Simulation summary

bare GaN(10-10), F atom (bonded to B; one of 2 alike) of intact adsorbed BF3, coverage 1.01 per nm² by r2SCAN+rVV10 (remark: partly dissociated, with a bond stretched by over 18%) → bond length F-B 1.36 Å, height above the adsorbate-free surface's top heavy atom 2.2 Å